Simulation summary

Calculations on AuPbSb (space group F-43m) with MS-B86bl yield a volume of 26.9 Å³/atom.